* FeAs2 (space group Pnnm): PBE0 calculated smallest direct gap 2.427 eV